First-principles data

Compound	System	Theory	Remark	Net s spin on the atom (in its PAW sphere) [electrons]	Net p spin on the atom (in its PAW sphere) [electrons]	Net d spin on the atom (in its PAW sphere) [electrons]
InGaZnO4 (amorphous)	Ga atom (neighbours O at 1.81, 1.85 and 1.87 Å; nearest metal Ga at 3.10 Å; 1.8 Å from the defect) with the most spin in its sphere at an O vacancy (charge +1; the missing O was bonded to 1 In, 1 Ga and 2 Zn; nearest metals Ga at 1.8 Å, Zn at 2.1 Å, Zn at 2.1 Å, In at 2.7 Å and In at 3.2 Å)	DFT-r2SCAN	a learned potential made the glass; this form is never the stable one in HSE06	0.063	0.077	0.012